Crystal & Symmetry & Case & Theory & Remark & Result \\
\hline
C & Fd-3m & B on C's site next to Ge on C's site, charge 0, spin 1/2, about C3v symmetry, nucleus: C with 4 C at 1.53 to 1.54 Å, 3.69 Å from the atom with the most spin, mean of 3 alike & DD-PBE0 on HSE06 geometries & - & isotropic ¹³C hyperfine coupling constant 8.11 MHz; ¹³C anisotropic hyperfine parameter b (A∥ = a + 2b) 1.87 MHz; spin density integrated over the atom's Voronoi cell 0.013 electrons \\
amorphous-phase GeO2 & - & reaction Ge-O + CH3OH → Ge-OCH3 + H-O of one molecule with one Ge-O bond, reaction product at one 1.77 Å bond chosen for a low-energy saddle point, where the attacked Ge had 4 O neighbours and the leaving O had 2 Ge, its other bond lying at 124° to this one & r2SCAN+rVV10 & a learned potential made the glass & Bader charge on the attacked Ge atom 2.49 e; q_Bader(leaving O) -1.25 e; Bader charge q of the O from the incoming molecule -1.18 e; Bader charge q(H) of the transferred atom 0.66 e \\
hexagonal osmium & P6_3/mmc & free-standing 0.65 nm thick (0001) film, slab of 3 atomic layers, ordered H adlayer (7.7 atoms/nm²) on the top surface & PBEsol + non-self-consistent spin-orbit coupling on rescaled r2SCAN geometries & - & DOS at EF per conductor atom 0.759 states/(eV atom) \\
surface reaction SiH3Cl* → SiH2Cl* + H* over PtSi(011), Si-terminated, axes b < a < c, with a preadsorbed Pt density of 17.7 per nm² & - & in-plane cell area 1.58 nm² & rev-vdW-DF2 & this method missed its lab check on clean surfaces' barriers; an adsorbed state may be short-lived; the path may rise further; only an estimate, as no saddle converged; further bonds break past the saddle; the top lies below the separated reactants or products & reverse activation energy relative to the separately adsorbed products 1.23 eV \\